With r²SCAN-D4//ωB97X-D3(BJ), we obtain for vapor-phase Mo(CF3)Cl5 splitting into neutral MoCl5 and CF3 fragments (remark: not checked against measurements) a bond dissociation energy (BDE) at 0 K of 0.51 eV.

Calculations on CH3CN/Cu(111) with RPBE//rev-vdW-DF2 (remark: the same calculation in rev-vdW-DF2 missed its lab check) yield a surface binding energy of the adsorbate, E_b (negative if bound) of 0.08 eV and a formation energy E_f with respect to gaseous CH4, NH3 and H2 of 3.57 eV.

Calculations on an isolated neutral Ga–Ba atom pair (lowest electronic state found, head-on collision, vs. center-of-mass energy) with scalar-relativistic CCSD(T) (remark: not checked against measurements) yield a minimum interatomic separation R_min in a collision at 1 eV of 2.384 Å, a minimum interatomic separation R_min in a collision at 3 eV of 2.143 Å, a minimum interatomic separation R_min in a collision at 10 eV of 1.802 Å, a minimum interatomic separation R_min in a collision at 30 eV of 1.490 Å, a minimum interatomic separation R_min in a collision at 100 eV of 1.162 Å and a minimum interatomic separation R_min in a collision at 300 eV of 0.902 Å.

Calculations on the gas-phase silylation reaction TiI4 + Si2Cl6 → Ti(SiCl3)I3 + SiCl3I with r²SCAN-D4//ωB97X-D3(BJ) (remark: not checked against measurements) yield a ΔH‡ (298 K, singlet path, vs. separated reactants) of 236.6 kJ mol⁻¹.

Calculations on the dipolar dissociation (DD) channel e⁻ + NbI3 → I⁻ + [NbI2]⁺ + e⁻ (gas phase) with B2GP-PLYP-D3(BJ)//ωB97X-D3(BJ) (remark: not checked against measurements) yield a reaction threshold energy from thermochemistry at 0 K of 7.66 eV.

Calculations on the first transition state in the aqueous cleavage of the Ge-O bond of Ge(GeH3)3-OGeH3 (a cluster model of germanium's native oxide) by OH⁻ (3 further explicit waters, etchant at 1 mol/L, associative path; at this point: Ge-O forms and H transfer) with ωB97M-V/SMD//B3LYP-D4 yield a Ge-O WBO (bond to leaving group) of 0.67, a central Ge atomic charge (IAO) of 0.45 e, an IAO-derived partial atomic charge on the O being displaced of -0.97 e and a Ge-O Wiberg bond order (forming bond) of 0.09.

Calculations on the dissociation of adsorbed CH3OH into adsorbed CH3O and H on Mo(110) with 2.3 preadsorbed Cp ligands per nm² (1.75 nm² surface supercell) with RPBE//rev-vdW-DF2 (remark: the barrier may be too high, as the path starts above the reactants' lowest state; any barrier to entering the layer is left out) yield a transition-state energy relative to the gas-phase reactant of 0.56 eV.

Calculations on a Zn atom (neighbours O at 1.89, 1.94 and 1.98 Å; nearest metal Ga at 2.80 Å; 1.93 Å from the defect) at an O vacancy (charge +1; the missing O was bonded to 2 Ga and 1 Zn; nearest metals Zn at 1.9 Å, Ga at 2.1 Å, Ga at 2.3 Å, Ga at 3.5 Å and Zn at 3.8 Å) in a-Ga-Zn-O (cation ratio Ga:Zn = 2:1) with r2SCAN meta-GGA (remark: a learned potential made the glass; this form is never the stable one in HSE06) yield a s-orbital spin population in the atom's PAW sphere of 0.028 electrons, a p-electron spin moment of the atom within its PAW sphere of 0.041 electrons and a d component of the site-projected spin magnetisation (PAW sphere) of 0.020 electrons.

Calculations on a Cl atom (bonded to Hf, and to Ru of the surface; one of 2 alike) of intact adsorbed HfCp2Cl2 on (2×2)-O/Ru(0001) (0.25 ML, hcp hollow) (adsorption density 0.99 nm⁻²) with r²SCAN on r²SCAN+rVV10 geometries yield a ground-state QTAIM charge of Cl of -0.60 e, a Cl Bader charge (core-hole state, incl. hole charge) of -0.04 e and a number of electrons gained by the adsorbate on core-hole formation from Bader analysis, which overestimates the charge transfer of 0.48.

With PBE0-D3(BJ)//ωB97X-D3(BJ), we obtain for the gas-phase dissociative ionization e⁻ + SbOBr3 → SbOBr2⁺ (rearranged) + Br + 2 e⁻ (remark: not checked against measurements) a reaction threshold energy from thermochemistry at 0 K of 10.94 eV.

Calculations on a wurtzite GaN (0001) slab model (space group P63mc, 10 cation layers, no substrate) (2×2 supercell, 3 OH⁻ adsorbed on the positive surface and as many H⁺ on the negative surface per 35 Å² cell) with r²SCAN on r²SCAN+rVV10 geometries (remark: not checked against measurements) yield a surface energy σ (mean of both faces, relative to the crystal and free H2O at 0 K) of 0.20 J/m^2, a relative energy (bulk P63mc wurtzite plus free H2O at 0 K set to zero) of 22.1 meV per cation and an E(products) − E(reactants) per pair of charges put on the faces when the bare slab takes up H2O of -4.613 eV.

With r2SCAN meta-GGA, we obtain for the point defect Te_O in monoclinic HfO2 (space group P2_1/c) (on O bonded to 3 Hf at 2.08 Å on average, magnetization 1 μB per cell at charge +1 and 0 μB per cell at charge 0) (remark: it has rearranged away from the named sites; one charge is never the lowest (negative U); such values missed their lab check) a Franck–Condon relaxation energy in charge state +1 after a vertical transition from charge state 0 of 0.90 eV, a Huang–Rhys factor in charge state +1, starting from the geometry of charge state 0 of 32, an effective vibrational quantum ħΩ at charge +1 along the generalized coordinate Q between charge states +1 and 0 of 21 meV, a Franck–Condon relaxation energy in charge state 0 after a vertical transition from charge state +1 of 1.03 eV, a Huang–Rhys factor in charge state 0, starting from the geometry of charge state +1 of 36 and an effective vibrational quantum ħΩ at charge 0 along the generalized coordinate Q between charge states +1 and 0 of 23 meV.

Calculations on tricarbonyl(2,3-dimethylbutadiene)ruthenium adsorbed on a full inhibitor layer of trimethoxy(propyl)silane (bound by Si(nPr)(OMe)3 + H* → SiC5H13O2* + CH4O; 2.8 per nm²), less one molecule per cell, on amorphous SiO2 with 4.1 OH per nm² (1.45 nm² cell) with ωB97M-V//r²SCAN+rVV10 (remark: not checked against measurements; one patch of a glass that a learned potential made; the slab has a lower form) yield a non-dissociative adsorption energy (negative if bound) of -0.93 eV.

With ωB97M-V//ωB97X-D3(BJ), we obtain for gaseous BBr2(NCMe) (name: (acetonitrile)dibromoboron) (remark: not checked against measurements) an AEA of 1.74 eV.

With ωB97X-D3(BJ), we obtain for gaseous TaCl3(OtBu) (name: (tert-butoxo)trichlorotantalum) an E_ZPE of 3.541 eV.

Calculations on the Ge(SiH3)3-SiH3 + H2O2 reaction in water (Ge–Si bond oxidation, cluster model of SiGe) (oxidation by a one-step mechanism, 1 mol dm⁻³ etchant, 3 explicit water molecules added) with LC-ωPBE-D3(BJ)/SMD//B3LYP-D4 (remark: this method missed its lab check; the change with temperature is unreliable; ωB97M-V's barriers for Ge and SiGe are far above those from measured etch rates) yield a common logarithm of the transition-state theory (TST) rate per bond per second in 1 molar etchant at 80 °C of -9.5.